First-principles data

an O vacancy with added 2 H near the interface of Al2O3 on Ga-terminated GaAs(001), 0.1 Å into the amorphous Al2O3 from interface 1, the upper cation-terminated (001) face of GaAs against Al2O3 by TASK (remark: one site in one model; a metastable level in HSE06; the passivant doesn't stay bonded at the defect; includes a wider rearrangement of the stack; the same calculation in HSE06 missed its lab check) → transition level above valence band of GaAs (+4/+3) 0.48 eV
Ga on As's site near the interface of HfO2 on GaAs(110), 3.1 Å into the GaAs from interface 1, the upper (110) face of GaAs against HfO2, at a site bonded to 4 Ga by r²SCAN (remark: one site in one model; one charge is only metastable; includes a wider rearrangement of the stack; not converged with the cell's size; the same calculation in HSE06 missed its lab check) → transition level above valence band of GaAs (+2/+1) -0.33 eV, transition level above valence band of GaAs (+2/0) -0.19 eV